Computed values

When wurtzite-type Al0.75Sc0.25N containing Hf at 6.25% of cation sites and charge-balancing cation vacancies at 2.08% of cation sites (film orientation (0001), 0% biaxial strain, Al32Sc12Hf3N48 simulation cell, one quasi-random structure) is calculated with r2SCAN+rVV10, the mean bond distance of Sc to its bonded neighbours is 2.085 angstrom.